## Ba3 Ni1 O9 Ta2 (P3̄m1)
r²SCAN+U results
mean Ni spin magnetic moment including the spin polarization it induces: 2 μ_B